Crystal, System, Method, Remark, ΔE‡ relative to the separated reactants [eV]
amorphous Al2O3 with 7.2 OH per nm², "reaction acetone → C3H5O* + H* (as an enolate), 1.11 nm² cell", ωB97M-V//r2SCAN+rVV10, r2SCAN+rVV10 missed its lab check on barriers; a lower path may exist; one patch of a glass that a learned potential made; other bonds change too; the slab has a lower form, 0.13